Calculations on Hf₅N₄ (space group P3̄m1) with r²SCAN yield an average interband ε2 from 800 to 2500 nm of 40.6, a mean absorption cross section per unit volume of a small sphere in water at wavelengths from 700 to 1350 nm of 4.5 μm² per μm³ and a mean absorption cross section per unit volume of a small sphere in water at wavelengths from 400 to 700 nm of 33.6 μm² per μm³.
With r²SCAN, we obtain for Ir₇Pt₉BeSi₇ (space group R3m) a D_calc of 15.46 g cm⁻³, an energy above the lowest-energy combination of other phases of 31 meV atom⁻¹, a cohesive energy Ec of 6.42 eV/atom and a density of states at the Fermi energy of 0.33 per eV per atom.
Calculations on MgSc3S4 (space group Pm-3m) with r²SCAN yield a magnetization M of 0.0 Bohr magnetons per atom.
With HSE, we obtain for ordered K₀.₅Na₀.₅NiO₂ (space group P1) a theoretical minimum direct band gap of 3.15 eV, a D_calc of 3.66 g cm⁻³ and an energy above the lowest-energy combination of other phases of 38 meV atom⁻¹.
Calculations on Hf₃Ag(311) (space group Pm3̄m) with r²SCAN yield a surface energy γ of 1.9 J m-2.
Calculations on rucklidgeite (PbBi₂Te₄) (space group R3̄m) (temperature: 600, bands: hse06, carriers: holes, doping: 19) with strained cells' levels (r²SCAN, without spin-orbit coupling) yield a deformation potential constant for holes of 4.3 eV.
Calculations on NbCoSn (space group F-43m) (temperature: 300, bands: hse06, carriers: holes, doping: 19) with phonons at Γ and the response to a field (r²SCAN) yield an εs (AMSET input) of 34.2 and a polar phonon effective energy ħω_eff of 39 meV.
Calculations on Ho₂AgIn₃ (space group P3m1) with r²SCAN yield a compression modulus of 69 GPa.
With r²SCAN, we obtain for V₁₂Co₂GaSi (space group Fm3̄) (remark: the magnetic order is undecided) a largest atomic magnetic moment of 0.34 μ_B, a μ_0M_s of 0.01 T, a magnitude of the spin polarization at the Fermi level of 0.00 % and a FM stabilisation energy against the most favourable competing order of 1 meV per magnetic atom.
With r²SCAN, we obtain for Lu₃GaN(310) (space group Pm3̄m) a surface energy γ of 1.5 J m-2.
With r²SCAN, we obtain for o-MgB₁₂C₂(101) a surface energy γ of 2.6 J m-2.
Calculations on KMgPO₄·H₂O (space group Pc) with r²SCAN yield a G of 28.7 GPa and an elastic modulus of 73 GPa.
Calculations on Zr₄Ru₇As₆ (space group Im3̄m) with Meep, on r²SCAN yield a WGP extinction ratio at 365 nm of 41.5 dB and a WGP transmission T (λ = 365 nm) of 64 %.
With r²SCAN, we obtain for LiMgTi₂TaC₂O₃ (space group R3m) a theoretical energy gap of 0.0 eV.
With r²SCAN+rVV10, we obtain for Mg₂CdAs₂ (space group P3m1) a volume per atom of 21 Å3/atom.
Calculations on AuAlTe₂ (space group I4̄2d) (temperature: 600, bands: hse06, carriers: electrons, doping: 19) with r²SCAN's bands fitted to HSE06's (with spin-orbit coupling) yield a band gap used in the calculation (HSE06 with spin-orbit coupling) of 1.05 eV.